DFT-LDA gives wurtzite-type BeO (unstrained) (remark: the same calculation in HSE06 missed its lab check) a computed band-gap energy of 7.94 eV.

HSE06 on r2SCAN+rVV10 geometries predicts that polar orthorhombic (Pca21) HfO2 with Ce on 6.25% of the cation sites, with the dopants filling adjacent cation planes in turn, normal to the polar phase's b axis (stress-free, Hf30Ce2O64 cell, uniform polarization reversal with the polar and spacer layers swapping roles) (remark: another path to the same state is lower) has a computed band-gap energy (at the transition state) of 4.27 eV.

HSE06 on r2SCAN+rVV10 geometries predicts that HfO2 with vanadium on 12.5% of its cation sites and charge-compensating vacancies on 3.12% of its cation sites, in the polar orthorhombic Pca2_1 phase (stress-free cell, one SQS of composition Hf27V4O64, uniform +P to -P reversal, polar ↔ spacer layers) has a computed band-gap energy (at the transition state) of 2.90 eV.

HSE06 on r2SCAN+rVV10 geometries gives rutile TiO2 codoped with 1 Al_Ti and 1 F_O per 8 f.u. (most energetically favorable configuration examined, (110) film with -2% biaxial misfit strain, symmetry Cm) (remark: not checked against measurements) a computed band-gap energy of 3.71 eV.

HSE06 on r2SCAN+rVV10 geometries gives polar orthorhombic (Pca21) HfO2 with Al on 6.25% of the cation sites and Nb on 6.25% of the cation sites ((001) film at 0% biaxial strain, one quasi-random Hf28Al2Nb2O64 cell) (remark: not checked against measurements) a computed band-gap energy (counting any defect levels) of 4.70 eV.

HSE06 on r2SCAN+rVV10 geometries gives Pca21-Hf0.5Zr0.5O2 (bulk) (ordered alloy, at +2% biaxial strain in its (111) plane) (remark: not checked against measurements) a computed band-gap energy of 5.70 eV.

HSE06 on r2SCAN+rVV10 geometries predicts that antipolar Pbca HfO2 co-doped with 6.25% La and 3.12% Ce on the cation sublattice and charge-compensated by 1.56% vacancies on the O sublattice (stress-free, Hf29La2CeO63 SQS supercell, one configuration) (remark: not checked against measurements) has a computed band-gap energy (counting any defect levels) of 4.02 eV.

r2SCAN+rVV10 gives a bilayer of WSSe (S-W-Se from the bottom) on MoSSe (Se-Mo-S from the bottom) in AbA CbC stacking (anion positions in capital letters, lowest plane first, strained to remove the lattice mismatch) (remark: not checked against measurements) a computed band-gap energy of 1.00 eV.

HSE06 on r2SCAN+rVV10 geometries predicts that t-phase Hf0.5Zr0.5O2 (space group P42/nmc) with 12.5 cation% Ce (in-plane lattice fixed to the polar phase's (001) plane at 0% biaxial strain, most stable orientation of this phase, one Hf14Zr14Ce4O64 special quasirandom structure) (remark: not checked against measurements) has a computed band-gap energy (counting any defect levels) of 4.09 eV.

HSE06 on r2SCAN+rVV10 geometries gives wurtzite-type GaN with indium substituted on 16.7% of the cation sites ((0001)-oriented film at 0% biaxial strain, single Ga40In8N48 special quasirandom structure) (remark: this method missed its lab check) a computed band-gap energy (counting any defect levels) of 2.63 eV.

HSE06 on r2SCAN+rVV10 geometries gives monoclinic (P21/c) Hf0.5Zr0.5O2 with Be on 3.12% of the cation sites and compensating vacancies on 1.56% of the O sites (clamped to the polar phase's (001) plane at +2% biaxial strain, in its own lowest orientation, one quasi-random Zr16Hf15BeO63 cell) (remark: not checked against measurements) a computed band-gap energy (counting any defect levels) of 5.26 eV.

r2SCAN meta-GGA gives polar orthorhombic (Pca21) ZrO2 with Sr on 3.12% of the cation sites and compensating vacancies on 1.56% of the O sites ((001) film at -3% biaxial strain, one quasi-random Zr31SrO63 cell) (remark: not checked against measurements) a computed band-gap energy (counting any defect levels) of 4.12 eV.

HSE06 on r2SCAN+rVV10 geometries gives polar orthorhombic (Pca21) ZrO2 with Gd on 12.5% of the cation sites and Ta on 12.5% of the cation sites (stress-free, one quasi-random Zr24Gd4Ta4O64 cell, lowest unconstrained path found for polarization reversal in 32 formula units) (remark: the saddle is unconfirmed; 4f levels left out) a computed band-gap energy (at the transition state) of 5.34 eV.

r2SCAN+rVV10 gives a rutile cell of 12 TiO2 formula units with 2 Ti replaced with Er and 1 O atom removed (most stable of the arrangements considered, mechanically free, symmetry Pm) (remark: not checked against measurements; the rutile cell can't hold a distortion that may lower it; its symmetry isn't settled; 4f levels left out) a computed band-gap energy of 2.38 eV.

HSE06 on r2SCAN+rVV10 geometries predicts that wz-AlN with Si and compensating vacancies on 18.8% and 6.25% of the cation lattice sites, respectively (stress-free, one Al36Si9N48 SQS, most favourable unconstrained ferroelectric reversal path identified in a cell of 48 f.u.) has a computed band-gap energy (at the transition state) of 4.42 eV.

HSE06 on r2SCAN+rVV10 geometries gives perovskite SrSnO3 ((001) film at -2% biaxial strain, space group P21/m) (remark: not checked against measurements) a computed band-gap energy of 3.86 eV.

DFT-LDA gives monoclinic (P21/c) ZrO2 with Ni on 6.25% of the cation sites and compensating vacancies on 3.12% of the O sites (stress-free, one quasi-random Zr30Ni2O62 cell) (remark: not checked against measurements) a computed band-gap energy (counting any defect levels) of 0.39 eV.

r2SCAN meta-GGA gives tetragonal P42/nmc HfO2 with Al and Nb substituting 3.12% and 3.12% of the cations, respectively (stress-free, Hf30AlNbO64 SQS supercell, one configuration) (remark: not checked against measurements; the tetragonal cell is distorted, and is tetragonal only on average) a computed band-gap energy (counting any defect levels) of 3.75 eV.

HSE06 on r2SCAN+rVV10 geometries gives wurtzite-type Al0.75Sc0.25N with yttrium substituted on 16.7% of the cation sites ((0001)-oriented film at +1% biaxial strain, single Al28Sc12Y8N48 special quasirandom structure) (remark: this method missed its lab check) a computed band-gap energy (counting any defect levels) of 4.09 eV.

HSE06 on r2SCAN+rVV10 geometries gives tetragonal P42/nmc HfO2 with In and Ta substituting 12.5% and 12.5% of the cations, respectively (stress-free, Hf24In4Ta4O64 SQS supercell, one configuration) (remark: not checked against measurements; the tetragonal cell is distorted, and is tetragonal only on average) a computed band-gap energy (counting any defect levels) of 5.29 eV.

DD-PBE0 on r2SCAN+rVV10 geometries gives an anatase TiO2/SnO2 (100) superlattice (1 and 1 cation planes in turn, stress-free, space group Pmma) (remark: not checked against measurements) a computed band-gap energy of 3.84 eV.

r2SCAN+rVV10 predicts that zinc blende Al0.67Sc0.33N with Zn on 18.8% of the cation sites and compensating vacancies on 6.25% of the N sites (stress-free, one quasi-random Al23Sc16Zn9N45 cell) (remark: the same calculation in HSE06 missed its lab check) has a computed band-gap energy (counting any defect levels) of 1.44 eV.

HSE06 on r2SCAN+rVV10 geometries gives wurtzite-type AlN with gadolinium substituted on 16.7% of the cation sites ((0001)-oriented film at +1% biaxial strain, single Al40Gd8N48 special quasirandom structure) (remark: this method missed its lab check; 4f levels left out) a computed band-gap energy (counting any defect levels) of 4.39 eV.

HSE06 on r2SCAN+rVV10 geometries predicts that Lu- and Ta-codoped o-Hf0.5Zr0.5O2 (Pca2₁), Lu at 12.5% and Ta at 12.5% of the cation sublattice (stress-free, single Hf12Zr12Lu4Ta4O64 special quasirandom structure, collective polarization reversal through the Pbcm intermediate with oxygen crossing the cation planes) has a computed band-gap energy (at the transition state) of 5.07 eV.